DFT results

[r²SCAN] ScTiGe₄ (space group Amm2): (ρλ)_max (worst transport axis) = 39.2 ×10⁻¹⁶ Ω m²